Calculated properties

Calculations on a shorted capacitor of wurtzite Zn0.67Mg0.33O (0001) between Ta(110) electrodes (8 cation planes thick, ordered alloy with zigzag chains of the rarer cation, bcc Ta strained to fit the film, single domain, at the interface that the polarization points toward) with r2SCAN+rVV10 (remark: not checked against measurements; an interface reacted; the film reconstructed here) yield an areal density of contacts from the film's Mg to the electrode's Ta of 8.6 per nm², a shortest length of contacts from the film's Mg to the electrode's Ta of 3.12 Å and a mean length of contacts from the film's Mg to the electrode's Ta of 3.49 Å.